Relaxed structures from a DFT study of the reaction MoF6* → MoF5* + F* on Mo(321) precovered with 7.2 CO per nm²

They can include metastable forms and reference structures, such as a clean host or a free molecule. Learned potentials proposed many of the starting structures, and made any amorphous part.

A slab (C8Mo66O8), relaxed in rev-vdW-DF2 with the first 30 atoms held:
82
Lattice="9.9571 0 0 -1.9914 11.1768 0 0 0 25" pbc="T T F"
Mo 0 0 6
Mo 7.966 1.863 6
Mo 5.974 3.726 6
Mo 3.983 5.588 6
Mo 1.991 7.451 6
Mo 0 9.314 6
Mo 2.987 0.532 6.841
Mo 0.996 2.395 6.841
Mo 8.961 4.258 6.841
Mo 6.97 6.121 6.841
Mo 4.978 7.983 6.841
Mo 2.987 9.846 6.841
Mo 5.974 1.065 7.683
Mo 3.983 2.927 7.683
Mo 1.991 4.79 7.683
Mo 0 6.653 7.683
Mo 7.966 8.516 7.683
Mo 5.974 10.379 7.683
Mo 8.961 1.597 8.525
Mo 6.97 3.46 8.525
Mo 4.978 5.322 8.525
Mo 2.987 7.185 8.525
Mo 0.996 9.048 8.525
Mo -0.996 10.911 8.525
Mo 3.983 0.266 9.366
Mo 1.991 2.129 9.366
Mo 0 3.992 9.366
Mo 7.966 5.854 9.366
Mo 5.974 7.717 9.366
Mo 3.983 9.58 9.366
Mo 6.983 0.782 10.17
Mo 4.974 2.65 10.19
Mo 2.995 4.529 10.202
Mo 1.002 6.386 10.209
Mo -0.993 8.247 10.181
Mo 6.978 10.093 10.185
Mo 7.996 3.188 11.012
Mo 0.041 10.638 11.049
Mo 0.045 1.321 11.08
Mo 6.028 5.052 11.078
Mo 4.028 6.903 11.085
Mo 2.023 8.772 11.073
Mo 4.979 0 11.91
Mo 2.991 1.854 11.917
Mo 1.017 3.696 11.902
Mo -0.945 5.563 11.907
Mo 6.987 7.426 11.901
Mo 5 9.288 11.919
Mo 8.012 0.479 12.603
Mo 6.084 2.341 12.664
Mo 4.034 4.209 12.702
Mo 2.003 6.076 12.74
Mo 0.001 7.993 12.71
Mo 8.012 9.82 12.715
Mo 0.994 0.874 13.645
Mo 8.946 2.934 13.634
Mo 6.953 4.836 13.55
Mo 2.98 8.491 13.558
Mo 1.017 10.444 13.602
Mo 4.821 6.582 13.68
Mo 5.995 9.128 14.249
Mo 1.899 3.59 14.329
Mo 7.844 7.159 14.255
C 7.486 1.571 14.416
Mo 3.853 1.859 14.44
C 5.432 3.563 14.412
C 1.247 7.517 14.402
Mo 3.914 11.012 14.389
C 3.139 5.247 14.524
Mo -0.062 5.655 14.482
C 7.41 10.549 14.774
C -0.17 3.526 15.282
O 3.763 5.991 15.378
C 2.366 10.321 15.448
O 0.045 0.189 15.497
O 7.04 1.213 15.553
O 5.06 3.225 15.576
O 0.918 7.114 15.59
C 2.612 1.723 16.047
O 1.314 9.995 15.967
O 0.483 4.199 16.135
O 2.057 1.653 17.065
